First-principles data

Task: estimate the r²SCAN result for a (11-20) film of Sc2Ag2C (about 10 Å thick (on the ordered crystal's own axes)).
Answer: workfunction 2.99 eV

Q: What does GGA-PBEsol give for the Hf3AuCu2Zn3(10-10) surface (space group P-62m) (6.0 Å thin film)?
A: The workfunction is 3.96 eV.

Task: estimate the r²SCAN result for the (100) surface of SrAg2GaS4 (space group I-42m) (6.7 Å film).
Answer: workfunction 6.32 eV

Q: What does GGA-PBEsol give for the MnCo4Al5(110) surface (space group P4/mmm) (4.0 Å thin film)?
A: The workfunction is 4.74 eV.

Task: estimate the r2SCAN+D3(BJ)-ATM result for the Hf2Pt2GaBi(110) surface (space group I-42d) (4.5 Å thin film).
Answer: workfunction 4.10 eV

Task: estimate the r²SCAN result for the RuRh2Pt(100) surface (space group I4/mmm) (7.6 Å thin film).
Answer: workfunction 5.22 eV

Q: What does HSE12s give for the FeCo3Ni2(110) surface (space group C2/m) (9.6 Å thin film) (remark: doubtful: the run may have ended in a false, metastable or unconverged electronic or spin state)?
A: The workfunction is 4.30 eV.

Task: estimate the optB86b-vdW result for a (101) film of PtSi (about 8 Å thick, with Pd for the outermost Pt).
Answer: workfunction 4.70 eV

Q: What does GGA-PBEsol give for the RhPdZnAl(110) surface (space group P4mm) (10.7 Å thin film)?
A: The workfunction is 4.91 eV.

Q: What does GGA-PBEsol give for the (11-20) surface of Hf4Sb2AsP (space group P-3m1) (7.6 Å film)?
A: The workfunction is 4.16 eV.

Q: What does HSE give for a thin film exposing the (100) face of Mn2Hg5 (≈10-Å-thick layer)?
A: The workfunction is 4.03 eV.

Q: What does HSE give for the (110) surface of Ti5CrRh4 (space group P4/mmm) (4.2 Å film)?
A: The workfunction is 4.11 eV.